Computed values

According to r²SCAN+rVV10, Cs4Pb3Ge (space group P-43n) has a density of 5.46 g/cm3, a formation energy ΔEcp relative to the most competing phases of 14 meV atom⁻¹ and an atomization energy per atom of 2.44 eV atom⁻¹.
At the r²SCAN+U level, La2NiHfO6 (space group #14) shows a density of 7.76 g/cm3 and a formation energy ΔEcp relative to the most competing phases of 9 meV atom⁻¹.
At the r2SCAN meta-GGA level, FeBe4Ge (space group #216) shows a density of 5.23 g/cm3, a formation energy ΔEcp relative to the most competing phases of 138 meV atom⁻¹, an atomization energy per atom of 3.94 eV atom⁻¹ and a DOS(EF) of 0.04 per eV per atom.
At the r²SCAN+U level, MgSi(BO3)2 (space group #148) shows a density of 3.45 g/cm3.
At the r2SCAN meta-GGA level, K4PdAu5 (space group #12) shows a density of 7.77 g/cm3, a formation energy ΔEcp relative to the most competing phases of 20 meV atom⁻¹, an atomization energy per atom of 2.78 eV atom⁻¹ and a DOS(EF) of 0.19 per eV per atom.
At the r²SCAN+rVV10 level, Ba2GeP2N6 (space group #20) shows a density of 5.39 g/cm3, a formation energy ΔEcp relative to the most competing phases of -9 meV atom⁻¹ and an atomization energy per atom of 5.06 eV atom⁻¹.
At the r2SCAN meta-GGA level, Ti2Co2Ir2BeZn (space group R-3m) shows a density of 11.07 g/cm3, a formation energy ΔEcp relative to the most competing phases of 35 meV atom⁻¹, an atomization energy per atom of 5.32 eV atom⁻¹ and a DOS(EF) of 0.20 per eV per atom.
At the r²SCAN+rVV10 level, Te3Se3 (space group #148) shows a density of 5.56 g/cm3, a formation energy ΔEcp relative to the most competing phases of 25 meV atom⁻¹ and an atomization energy per atom of 2.59 eV atom⁻¹.